Simulation summary

[r2SCAN on r2SCAN+rVV10 geometries] clean Cu(100), surface Cu atom (bonded to 8 Cu, and to C of the adsorbate; 0.1 Å above the adsorbate-free surface's top heavy atom; one of 2 alike) beside reacted InMe3 (split into CH3In (on Cu) and 2 × CH3 (on Cu)), surface concentration Γ = 0.99 nm⁻² (remark: other products may be lower): ground-state QTAIM charge of Cu = 0.15 e, final-state Bader charge of Cu, including the core-hole charge = 0.64 e